Computed values

Crystal	Case	Method	Remark	ΔE of reaction with adsorbates at infinite separation [eV]
reaction Al(N(CH3)2)2(acac)* → Al(N(CH3)2)(acac)* + N(CH3)2* on Al-terminated Ni2Al3(10-11)	acac: acetylacetonate	r2SCAN+rVV10//rev-vdW-DF2	this method puts whole depositions too far uphill	-0.30